{"compound": "h-BN", "space_group": "#194", "system": "Be_{B}–C_{B}, at the experimental lattice constant, q = -1, point group Cs", "method": "HSE06", "average C–N bond length over 2 bonds to the defect C [angstrom]": 1.384}